PtTe5 (P2/m), +2.25% shear, axes [010] and [100] | PET-OMat-S (machine-learned potential) (remark: without LO-TO splitting) | highest-frequency Γ mode without LO–TO splitting: 154 1/cm
Cs4Li4Te3Se (I4mm) | PBEsol (remark: without LO-TO splitting) | highest-frequency Γ mode without LO–TO splitting: 324 1/cm